- rhombohedral Ba₆IrPt in R3̄, no. 148: r²SCAN volume 48.8 Å³ per atom
- tetragonal CoMg₂Ni₂Zn₅ in P4/mbm, no. 127: r²SCAN volume 14.0 Å³ per atom